1. SnCuRhMn [F$\bar{4}$3m, #216]: r2SCAN 400–700 nm absorption cross section per volume of a sphere in water in the small-particle limit 18 μm²/μm³, 700–1350 nm absorption cross section per volume of a sphere in water in the small-particle limit 9.7 μm²/μm³
2. Mn$_{12}$Gd [Imm2, #44]: r2SCAN 400–700 nm absorption cross section per volume of a sphere in water in the small-particle limit 14 μm²/μm³, 700–1350 nm absorption cross section per volume of a sphere in water in the small-particle limit 4.7 μm²/μm³